| Formula | System | Theory | Hf-N Wiberg bond order (bond to the leaving group) | Intrinsic atomic orbital charge on the central Hf [e] | Intrinsic atomic orbital charge on the leaving N [e] |
|---|---|---|---|---|---|
| fourth transition state in the aqueous cleavage of the Hf-N bond of Hf(NH2)3-NHHf(NH2)3 (a cluster model of a nitrogen-rich nitride of Hf) by HF2⁻ | 3 further explicit waters, etchant at 1 mol/L, a path on which the metal first binds the new group; at this point: Hf-N breaks | ωB97M-V/SMD//B3LYP-D4 | 0.08 | 1.64 | -1.01 |
| the second transition state in the aqueous cleavage of the Hf-N bond of Hf(NH2)3-NHHf(NH2)3 (a cluster model of a nitrogen-rich nitride of Hf) by F⁻ | 3 further explicit waters, etchant at 1 mol/L, a path on which the metal first binds the new group; at this point: Hf-N breaks | ωB97M-V/SMD//B3LYP-D4 | 0.11 | 1.58 | -1.01 |